Simulation summary

[PBEsol+DMFT] tetragonal Fe6AlGe (No. 123): largest long-lived d-shell local moment in the paramagnetic state = 1.716 μB, largest instantaneous d-shell magnetic moment = 2.286 μB
[PBEsol+DMFT] orthorhombic LaCrS3 (No. 62), (001) face, 19.4 Å film: largest long-lived d-shell local moment in the paramagnetic state = 3.140 μB, largest instantaneous d-shell magnetic moment = 3.348 μB
[PBEsol+DMFT] hexagonal V2FePt6 (No. 189), (10-10) face, 6.4 Å film (remark: not the ground state): largest long-lived d-shell local moment in the paramagnetic state = 2.830 μB, largest instantaneous d-shell magnetic moment = 2.970 μB
[PBEsol+DMFT] Co4Cu5 (I4/mmm): largest long-lived d-shell local moment in the paramagnetic state = 1.209 μB, largest instantaneous d-shell magnetic moment = 1.703 μB, QP mass enhancement = 3.594
[PBEsol+DMFT] CsCl-type CoSi (Pm-3m): largest long-lived d-shell local moment in the paramagnetic state = 0.260 μB, largest instantaneous d-shell magnetic moment = 1.311 μB
[PBEsol+DMFT] Hf2FeIn (P4/mmm), Co substituting for Fe, 25% Co: largest long-lived d-shell local moment in the paramagnetic state = 0.595 μB, largest instantaneous d-shell magnetic moment = 1.707 μB
[PBEsol+DMFT] monoclinic FePt3Ni8 (No. 10), V_Ni^{0} defect (site 1 of 5), 24-atom cell: largest long-lived d-shell local moment in the paramagnetic state = 2.751 μB, largest instantaneous d-shell magnetic moment = 2.927 μB
[PBEsol+DMFT] TiMnSb (P4/nmm), (100) surface, 8.1 Å film: largest long-lived d-shell local moment in the paramagnetic state = 1.286 μB, largest instantaneous d-shell magnetic moment = 2.312 μB, QP mass enhancement = 1.881
[PBEsol+DMFT] hexagonal Hf2Fe3Sn (No. 194), V_Sn^{0} defect, 36-atom cell: largest long-lived d-shell local moment in the paramagnetic state = 1.522 μB, largest instantaneous d-shell magnetic moment = 2.238 μB
[PBEsol+DMFT] trigonal VW3CN3 (No. 156): largest long-lived d-shell local moment in the paramagnetic state = 0.113 μB, largest instantaneous d-shell magnetic moment = 1.727 μB
[PBEsol+DMFT] hexagonal GdNiP (No. 194): largest long-lived d-shell local moment in the paramagnetic state = 0.024 μB, largest instantaneous d-shell magnetic moment = 0.984 μB
[PBEsol+DMFT] Sc3RuGa2Al3 (P-62m), (10-10) surface, 5.7 Å film: largest long-lived d-shell local moment in the paramagnetic state = 0.069 μB, largest instantaneous d-shell magnetic moment = 1.422 μB, QP mass enhancement = 1.008
[PBEsol+DMFT] CuSiO3 (Pmma), Bi substituting for Si, 1 in 6 (remark: not the ground state): largest long-lived d-shell local moment in the paramagnetic state = 0.872 μB, largest instantaneous d-shell magnetic moment = 0.945 μB
[PBEsol+DMFT] cubic V12AsP3 (No. 202): largest long-lived d-shell local moment in the paramagnetic state = 0.139 μB, largest instantaneous d-shell magnetic moment = 1.839 μB, QP mass enhancement = 1.242
[PBEsol+DMFT] monoclinic SrMn2F6 (No. 12), Au_Mn defect, 1 in 8 (remark: not the ground state): largest long-lived d-shell local moment in the paramagnetic state = 4.918 μB, largest instantaneous d-shell magnetic moment = 4.926 μB
[PBEsol+DMFT] Fe2CrMn (Immm): largest long-lived d-shell local moment in the paramagnetic state = 2.578 μB, largest instantaneous d-shell magnetic moment = 3.019 μB